Calculated properties

tetragonal MgLaLuO4 [I4mm], under 3 GPa pressure; r2SCAN; calculated min. direct gap: 3.446 eV
Cd5Sn [R32], +2% biaxial strain in the (0001) plane; PET-OMat-S (machine-learned potential); volume per atom: 24.5 Å^3/atom
rhombohedral ordered CdSe0.5Te0.5 [R3m]; PBEsol+D3(BJ); formation energy from the elements: -0.26 eV/atom
orthorhombic In2Ga2SeTe3 [Pmm2], under 1.5 GPa pressure; PBE+D3; electronic DOS in a window of about ±0.2 eV centered on the Fermi energy: 0.391 states/eV per atom
monoclinic Ag2TeO3 [C2/m]; r2SCAN+D4 (remark: doubtful); reciprocal of the direction-averaged inverse hole effective mass: 1.158 m_0
monoclinic SnGe2O6 [C2]; rigid-ion Morse (force field); volume per atom: 18.1 Å^3/atom
trigonal MgZn5O6 [P3m1], biaxially strained by -3% in the (10-10) plane; rigid-ion Morse (force field); E_strained − E_unstrained: 9.300 meV per atom; average of the two in-plane principal stresses (tension taken as positive): -4.099 GPa
Al2AsBi [R3m]; HSE06; calculated min. direct gap: 0.395 eV
monoclinic ZrBr4 [P2/c], biaxially strained by +1.5% in the (001) plane; r2SCAN+D3(BJ); maximum first-shell bond length around bromine: 2.830 angstrom; strain perpendicular to the (001) plane: -0.658 %
hexagonal Sr3CrN3 [P63/m], +3% uniaxial deformation along [0001], cell otherwise fixed; PBE; electronic DOS in a window of about ±0.4 eV centered on the Fermi energy: 0.275 states/eV per atom; E_strained − E_unstrained: 5.701 meV per atom; axial stress under uniaxial loading (tensile positive): 3.026 GPa
rhombohedral HfNb2VC4 [R3m], biaxially strained by +0.5% in the (0001) plane; rev-vdW-DF2; volume per atom: 11.1 Å^3/atom
monoclinic ordered Ga0.625Al0.375N [Cm], biaxially strained by +1.2% in the (001) plane; PBE; volume per atom: 11.5 Å^3/atom